| Compound | Space group | Functional | Volume [Å³/atom] |
|---|---|---|---|
| Zr5In2Ge2 | Cmce | DFT-r2SCAN | 21.4 |